Calculated properties

Crystal; Space group; Case; Theory; Remark; Highest-frequency Γ mode without LO–TO splitting [cm-1]
Mg1 Sn2 Y3; P4/mmm, no. 123; -; PBEsol; without LO-TO splitting; 232
Ag3 Mg4 Ru1; P4/mmm, no. 123; -; PET-OMat-S (machine-learned potential); without LO-TO splitting; 282
Sr4MgSe5; I4/mmm; -; MACE-MPA-0 (machine-learned potential); without LO-TO splitting; 229
Co1 Ni1 Sc6; Pmmm, no. 47; -; PET-OMat-S (machine-learned potential); without LO-TO splitting; 238
Au1 In1 Sr2; Amm2, no. 38; -; HSE06; without LO-TO splitting; 134
MnRh4CuGa2; P4/mmm; -; PET-OMat-S (machine-learned potential); without LO-TO splitting; 250
Be1 Cd5 Se4 Te2; P3m1, no. 156; -; r2SCAN; without LO-TO splitting; 523
monoclinic carbon tetrabromide; C2/c, no. 15; -; rVV10; without LO-TO splitting; 604
TaMo2Ni; R-3m; -; PBEsol; without LO-TO splitting; 245
Ga1 Ni2 Y4 Zn1; R-3m, no. 166; -; PBEsol; without LO-TO splitting; 182
Se4 Sn1 Zn3; I-42m, no. 121; -; PET-OMat-S (machine-learned potential); without LO-TO splitting; 199
C16H10O4S10; P-1, no. 2; at 1 GPa; PET-MAD-S 1.6+D3(BJ) (machine-learned potential); without LO-TO splitting; 3192
NiB4; R-3m; -; LDA; without LO-TO splitting; 972
Al2 In3 P5; P4/mmm, no. 123; -; PET-OMat-S (machine-learned potential); without LO-TO splitting; 422
Cd4 S2 Se1 Te1; P3m1, no. 156; -1% uniaxial strain along [0001]; MACE-MPA-0 (machine-learned potential); without LO-TO splitting; 263
SrPbF6 (strontium hexafluoroplumbate); R-3, no. 148; -; PET-MAD-S 1.6 (machine-learned potential); without LO-TO splitting; 570
C4 Cl3 Co1 Ge1 O4; R3, no. 146; -; rVV10; without LO-TO splitting; 2082
BaSrTi2O6 (BST50); Pmm2, no. 25; -; PBEsol; without LO-TO splitting; 717
Ru2NiPtSi2; P4/mmm; -; SevenNet-l3i5 (machine-learned potential); without LO-TO splitting; 332
Ag1 As3 Si2; Cc, no. 9; -; PET-OMat-S (machine-learned potential); without LO-TO splitting; 387
Ag3 Hf1 Na1 Te4; P-43m, no. 215; -; r2SCAN; without LO-TO splitting; 199
Co1 Fe2 Ni1; P4/mmm, no. 123; -; PBEsol; without LO-TO splitting; 261
Fe5 Ta4 V1; P4/mmm, no. 123; -; PBEsol; without LO-TO splitting; 274
rock-salt yttrium monoselenide; Fm-3m, no. 225; at 3 GPa; LDA; without LO-TO splitting; 235